Simulation summary

Compound  System  Theory  Remark  Log10 of the uptake rate on Mo(110) over that on SiO2 (150 °C)
bare Mo(110) versus amorphous SiO2 with 4.1 OH per nm²  initial uptake of bis(tert-butylimido)bis(dimethylamido)molybdenum after the inhibitor acetic acid (100 Pa; a full layer wherever it stays), precursor at 10 Pa  transition-state theory on optB88-vdW//r2SCAN+rVV10 (no better than guessing on published processes)  r2SCAN+rVV10 missed its lab check on sticking probabilities; first steps on ideal surfaces, not a film's selectivity; one patch of a glass that a learned potential made; the slab has a lower form; this approach missed its lab check on selectivity; uptake on SiO2 is rough  -10.8